Computed values

[DFT-PBEsol] intermetallic RhCo5Ni2 (100) in No. 59, 4.0 Å thick film: work function = 5.1 eV
[DFT-r2SCAN] CaAu2AgAl2 in P-3m1, (11-20) surface, 4.4 Å film: work function = 4.1 eV
[r2SCAN+D3(BJ)] MoReS3Te in Pmn21, sheet, 2 layers (remark: doubtful): work function = 4.4 eV
[DFT-r2SCAN] intermetallic La3RuSn, (010)-oriented film, roughly 7 angstroms thick, using the ordered phase's crystallographic axes: work function = 2.1 eV
[DFT (LDA)] intermetallic Hf2RuAu6 (001) in No. 12, 6.2 Å thick film: work function = 4.8 eV
[DFT-PBEsol] molybdenum cobalt nickel silicide (MoCoNi2Si5) in No. 44, (010) surface plane, 3.8 Å thick film: work function = 4.8 eV
[DFT-r2SCAN] intermetallic Fe2CoNi (11-20) in No. 160, 6.2 Å thick film (remark: doubtful: the cells may differ in a second way, such as a distortion that only some of them made, so their differences needn't come from the stated change): work function = 4.0 eV
[DFT-PBEsol] intermetallic TiV4Pt5 (110) in No. 123, 3.8 Å thick film: work function = 4.6 eV
[DFT-r2SCAN] ZrGe in Pnma, (001) surface, 8.1 Å film: work function = 3.8 eV
[DFT-PBEsol] lanthanum ruthenium silicide (La2RuSi) in No. 160, (11-20) surface plane, 6.3 Å thick film: work function = 3.1 eV
[DFT-r2SCAN] Y2AuSi2, (100) film, about 10 Å thick (on the ordered crystal's own axes), with La for the outermost Y: work function = 2.4 eV
[DFT-r2SCAN] intermetallic Ag7Cu (110) in No. 123, 4.0 Å thick film: work function = 4.4 eV
[DFT-r2SCAN] intermetallic Co3PdNi2 (110) in No. 123, 5.3 Å thick film: work function = 4.7 eV
[vdW-DF3-opt2] TiNb4Ge3 in I4/mcm, (101) surface, 11.2 Å film: work function = 4.3 eV
[optB86b-vdW] intermetallic KAu3Sn3 (001) in No. 59, 9.3 Å thick film: work function = 4.4 eV
[DFT-PBEsol] intermetallic BaZnAl3 (100) in No. 119, 8.9 Å thick film: work function = 3.6 eV
[r2SCAN+SOC] intermetallic NbWMo2 (100) in No. 71, 9.5 Å thick film: work function = 4.0 eV
[DFT-HSE06] YAl, (001) film, about 11 Å thick, with In for the outermost Al: work function = 3.6 eV
[DFT-PBEsol] intermetallic Mg4Rh3Cu (100) in No. 139, 10.9 Å thick film: work function = 4.2 eV
[optB88-vdW] intermetallic Ta2Rh (101) in No. 140, 11.9 Å thick film: work function = 4.2 eV
[HSE12s] RuAl8 in I4/mmm, (110) surface, 11.9 Å film: work function = 4.7 eV
[DFT-r2SCAN] HfFeGe in P4/nmm, (001) surface, 12.4 Å film: work function = 3.5 eV
[DFT-HSE06] Sc4AgZn in P4/mmm, (110) surface, 4.6 Å film (remark: doubtful: the differences between the cells may be largely numerical noise or rounding): work function = 3.1 eV
[DFT-r2SCAN] YPd2Si in P63/mmc, (11-20) surface, 10.6 Å film: work function = 4.0 eV
[SOGGA] Sr3Al2Ge2, (010) film, about 7 Å thick: work function = 3.3 eV
[DFT-r2SCAN] intermetallic V6Mo (100) in No. 12, 17.8 Å thick film: work function = 4.0 eV
[HISS] HfNb3C2N2 (010) in No. 8, 4.6 Å thick film: work function = 4.0 eV
[DFT-r2SCAN] intermetallic TiTa4W5 (110) in No. 123, 6.8 Å thick film: work function = 4.9 eV
[vdW-DF-cx] manganese gallium silicide (Mn2Ga2Si), (0001)-oriented film, approximately 10 Å thick, indexed in the ordered unit cell, with Al on the outermost Ga sites: work function = 4.1 eV
[DFT-PBEsol] VNi2Al3 in P4/mmm, (110) surface, 7.8 Å film: work function = 4.6 eV
[DFT-r2SCAN] TiNb2Ga4 in I4/mmm, (101) surface, 8.4 Å film: work function = 4.5 eV
[optB88-vdW] BaIr2As2 in I4/mmm, (100) surface, 4.0 Å film: work function = 4.3 eV